Crystal & Space group & Theory & Imaginary part of the interband dielectric function at 0.5 eV & Imaginary part of the interband dielectric function at 0.75 eV & Imaginary part of the interband dielectric function at 1 eV & Imaginary part of the interband dielectric function at 1.25 eV & Imaginary part of the interband dielectric function at 1.5 eV & Imaginary part of the interband dielectric function at 2 eV \\
\hline
AuSn4As2 & P-1 & r2SCAN+rVV10 & 79 & 64 & 53 & 43 & 36 & 25 \\